First-principles data

Formula  Case  Method  Remark  net Bader charge of the tungsten atom in the ground state [e]  W Bader charge (core-hole state, incl. hole charge) [e]
clean W(110) surface  surface W atom (bonded to H and 10 W, and to C of the adsorbate; level with the adsorbate-free surface's top heavy atom) beside reacted SiMe3(NHSiMe3) (split into C5H16NSi2 (on W) and CH3 (on W)), areal coverage of 0.88 per square nanometer  r2SCAN on r2SCAN+rVV10 geometries  other products may be lower  0.14  -0.44